Computed values

sodium plutonium vanadium selenide Na3Pu2VSe6 [C2/m, No. 12] by HSE06 → calculated smallest valence-to-conduction band separation at the same k-point 0.88 eV
barium samarium oxide BaSm2O4 [Pnma, No. 62] by HSE06 (remark: 4f levels left out) → calculated smallest valence-to-conduction band separation at the same k-point 4.62 eV
rubidium terbium telluride RbTbTe2 [R-3m, No. 166] by HSE06 (remark: 4f levels left out) → calculated smallest valence-to-conduction band separation at the same k-point 2.91 eV, calculated energy gap including spin-orbit interaction 1.63 eV, calculated minimum vertical band gap in the presence of SOC 2.59 eV
Na3MoO3N [Pmn2_1, No. 31] by HSE06 → calculated smallest valence-to-conduction band separation at the same k-point 5.22 eV, calculated energy gap including spin-orbit interaction 5.06 eV
cesium sodium phosphide CsNaP3 [Fmmm, No. 69] by HSE06 → calculated smallest valence-to-conduction band separation at the same k-point 1.13 eV, calculated energy gap including spin-orbit interaction 0.57 eV
BaGe2F6 [C2/c] by r2SCAN → calculated smallest valence-to-conduction band separation at the same k-point 4.65 eV
Lu2Ta2O7Cl2 [C2/m, No. 12] by HSE06 → calculated smallest valence-to-conduction band separation at the same k-point 4.64 eV, calculated energy gap including spin-orbit interaction 4.51 eV, calculated minimum vertical band gap in the presence of SOC 4.60 eV
HgGeI2 [R3m] by HSE06 → calculated smallest valence-to-conduction band separation at the same k-point 2.32 eV, calculated energy gap including spin-orbit interaction 2.18 eV, calculated minimum vertical band gap in the presence of SOC 2.18 eV